DFT results

Within GGA-PBEsol, an atomically thin sheet of TaSnS4 is found to have an E_vac − EF of 5.65 eV.

Li2IrReO6 in R3 was studied in SevenNet-0 (machine-learned potential), where its mean atomic volume equals 10.2 Å3/atom.

wurtzite InN in P63mc was studied in GGA-PBE, where its lowest Γ-point phonon frequency excluding acoustic modes (imaginary reported as negative) equals 83.92 cm⁻¹.

ScCuTe2 in P3m1, No. 156 (-2% uniaxial strain along [11-20]) was studied in GGA-PBE, where its lowest Γ-point phonon frequency excluding acoustic modes (imaginary reported as negative) equals 64.87 cm⁻¹.

CsAu3Se2 in P-3m1 (-2.25% biaxial strain in the (10-10) plane) was studied in GGA-PBE (remark: without LO-TO splitting), where its highest Γ-point phonon frequency equals 232 cm⁻¹.

Within PET-OMat-S (machine-learned potential), CSi7 in Pm is found to have a B0 of 99 GPa.

magnesium phosphide in P-3m1, No. 164 was studied in GGA-PBEsol, where its B0 equals 64 GPa.

Within MACE-MPA-0 (machine-learned potential), 24R-silicon carbide (+3% biaxial strain in the (0001) plane) is found to have an E(ε) − E(0) of 32.40 meV atom⁻¹ and an average in-plane stress (σxx + σyy)/2 (tensile > 0) of 15.49 GPa.

Zn2Ta2O7 in C2/m, No. 12 was studied in PW91, where its me* equals 1.23 m_0.

Within r²SCAN, Mg4S3Te in Pm, No. 6 is found to have a shortest bond length from S to its first coordination sphere of 2.440 angstrom and a largest S–ligand distance in the first coordination shell of 2.492 angstrom.

Within GGA-PBEsol, TaRu2Co in P4/mmm, No. 123 is found to have an elastic tensor component C13 of 243.2 GPa, an elastic tensor component C33 of 406.6 GPa, an elastic tensor component C44 of 193.7 GPa, a direction-averaged Drude plasma frequency of 6.588 eV, a basal-plane Drude plasma energy ħω_p of 6.618 eV and a c-axis Drude plasma frequency of 6.529 eV.

Within GGA-PBE, TiAg in Pm-3m, No. 221 (on the lattice of MgAg) is found to have a calculated bandgap of 0.00 eV.